Compound, Case, Theory, Remark, ¹⁷O quadrupole coupling constant (C_Q) [MHz]
amorphous In-Ga-Zn oxide (In:Ga:Zn = 1:4:1), "O atom (bonded to 2 Ga and 1 Zn; 2.92 Å from the defect) at an O vacancy (charge +2; the missing O was bonded to 3 Ga; nearest metals Ga at 2.4 Å, Ga at 2.8 Å, Ga at 2.9 Å, Ga at 3.2 Å and Ga at 3.3 Å)", HSE06 on r²SCAN geometries, such values missed their lab check; a learned potential made the glass; includes a lasting rearrangement of the glass, 3.73
a-GaZnO (Ga:Zn = 5:1), "O atom (bonded to 3 Ga; 3.56 Å from the defect) at interstitial H (charge -1; as H on metal; nearest metals Ga at 1.7 Å, Ga at 1.9 Å, Ga at 2.7 Å, Ga at 3.3 Å and Ga at 3.4 Å)", HSE06 on r²SCAN geometries, such values missed their lab check; a learned potential made the glass; usually not the lowest form at this charge, 5.92